At the r2SCAN level, Br impurity at the Σ9 (114)[1-10] symmetric tilt grain boundary in body-centered cubic Mo (substituting for Mo 1.7 Å from the boundary plane, one solute atom per 0.84 nm²) (remark: this method missed its lab check) shows an E_seg vs. substitutional solute in bulk Mo (E_seg < 0: segregation favored) of -1.66 eV.